compound	theory	remark	result
Mn monomer on bare GaAs(110)	transition-state theory on rev-vdW-DF2 with r2SCAN+rVV10's prefactor	the same calculation in r2SCAN+rVV10 missed its lab check on barriers	rate per path of hopping in the easiest direction (25 °C) 3.6e+06 s⁻¹; rate per path of hopping in the easiest direction (100 °C) 5.3e+07 s⁻¹; rate per path of hopping in the easiest direction (250 °C) 1.1e+09 s⁻¹; rate per path of hopping in the easiest direction (400 °C) 6.1e+09 s⁻¹
single Pt adatom on 3% biaxially tensile-strained Ag(111)	transition-state theory on PBEsol with r2SCAN+rVV10's prefactor	not checked against measurements; only a scale, as the barrier is under 3 kT	rate per path of hopping in the easiest direction (25 °C) 1.3e+11 s⁻¹; rate per path of hopping in the easiest direction (100 °C) 2.3e+11 s⁻¹; rate per path of hopping in the easiest direction (250 °C) 4.3e+11 s⁻¹; rate per path of hopping in the easiest direction (400 °C) 6.1e+11 s⁻¹
one Mo adatom on the Pt(111) surface biaxially compressed by 3%	transition-state theory on RPBE with r2SCAN+rVV10's prefactor	not checked against measurements; functionals disagree on its spin	rate per path of hopping in the easiest direction (25 °C) 1.4e+10 s⁻¹; rate per path of hopping in the easiest direction (100 °C) 4e+10 s⁻¹
a single Pt adatom on Os(0001)	transition-state theory on RPBE with r2SCAN+rVV10's prefactor	the same calculation in r2SCAN+rVV10 missed its lab check on barriers	rate per path of hopping in the easiest direction (25 °C) 1e+07 s⁻¹; rate per path of hopping in the easiest direction (100 °C) 1.2e+08 s⁻¹; rate per path of hopping in the easiest direction (250 °C) 2e+09 s⁻¹; rate per path of hopping in the easiest direction (400 °C) 9.3e+09 s⁻¹
a single Ru adatom on monolayer 1T-PtSe2	transition-state theory on PBEsol	the same calculation in r2SCAN+rVV10 missed its lab check on barriers; the prefactor is assumed, and may be tenfold off	rate per path of hopping in the easiest direction (25 °C) 0.0014 s⁻¹; rate per path of hopping in the easiest direction (100 °C) 2.5 s⁻¹; rate per path of hopping in the easiest direction (250 °C) 13000 s⁻¹; rate per path of hopping in the easiest direction (400 °C) 1.7e+06 s⁻¹
Ag adatom on Rh(100)	transition-state theory on r2SCAN+rVV10	this method missed its lab check on barriers; the program warned about an electronic state	rate per path of hopping in the easiest direction (25 °C) 18000 s⁻¹; rate per path of hopping in the easiest direction (100 °C) 760000 s⁻¹; rate per path of hopping in the easiest direction (250 °C) 5.5e+07 s⁻¹; rate per path of hopping in the easiest direction (400 °C) 5.9e+08 s⁻¹
a single Co adatom on Cu(111) with Pd in a quarter of its top layer	transition-state theory on r2SCAN+rVV10	not checked against measurements; the added element's arrangement is assumed	rate per path of hopping in the easiest direction (25 °C) 5.4e+09 s⁻¹; rate per path of hopping in the easiest direction (100 °C) 1.7e+10 s⁻¹; rate per path of hopping in the easiest direction (250 °C) 6.2e+10 s⁻¹
a single Re adatom on Ni(100)	transition-state theory on r2SCAN+rVV10 with RPBE's prefactor	this method missed its lab check on barriers; the adatom is metastable, as it's lower once it enters or rearranges the surface	rate per path of hopping in the easiest direction (25 °C) 6.4e-05 s⁻¹; rate per path of hopping in the easiest direction (100 °C) 0.15 s⁻¹; rate per path of hopping in the easiest direction (250 °C) 1100 s⁻¹; rate per path of hopping in the easiest direction (400 °C) 150000 s⁻¹
a single Al adatom on Ru(10-10)	transition-state theory on r2SCAN+rVV10 with PBEsol's prefactor	this method missed its lab check on barriers; the slab's magnetism may be an artefact; the prefactor is assumed, and may be tenfold off	rate per path of hopping in the easiest direction (25 °C) 1.6e+06 s⁻¹; rate per path of hopping in the easiest direction (100 °C) 3.2e+07 s⁻¹; rate per path of hopping in the easiest direction (250 °C) 9.3e+08 s⁻¹; rate per path of hopping in the easiest direction (400 °C) 6.1e+09 s⁻¹
Bi monomer on bare TaC(100)	transition-state theory on r2SCAN+rVV10	this method missed its lab check on barriers	rate per path of hopping in the easiest direction (25 °C) 0.0021 s⁻¹; rate per path of hopping in the easiest direction (100 °C) 1.9 s⁻¹; rate per path of hopping in the easiest direction (250 °C) 4400 s⁻¹; rate per path of hopping in the easiest direction (400 °C) 320000 s⁻¹
a single Ni adatom on Mo(110) under 1.5% of biaxial tension	transition-state theory on r2SCAN+rVV10	not checked against measurements	rate per path of hopping in the easiest direction (25 °C) 110000 s⁻¹; rate per path of hopping in the easiest direction (100 °C) 3e+06 s⁻¹; rate per path of hopping in the easiest direction (250 °C) 1.2e+08 s⁻¹; rate per path of hopping in the easiest direction (400 °C) 9.7e+08 s⁻¹
single Cl adatom on bare rutile TiO2(110)	transition-state theory on r2SCAN+rVV10	this method missed its lab check on barriers; the search for paths was incomplete; may depend on the cell and k-mesh; depends on the slab's thickness	rate per path of hopping in the easiest direction (25 °C) 3.3e+09 s⁻¹; rate per path of hopping in the easiest direction (100 °C) 1.4e+10 s⁻¹; rate per path of hopping in the easiest direction (250 °C) 7e+10 s⁻¹; rate per path of hopping in the easiest direction (400 °C) 1.7e+11 s⁻¹